Computed values

According to HSEsol, Ag4BrCl3 (Amm2) (remark: doubtful: it includes the strain energy of another functional's geometry) has a mixing enthalpy with respect to P42/mnm AgCl and P42/mnm AgBr of 1.587 meV/atom.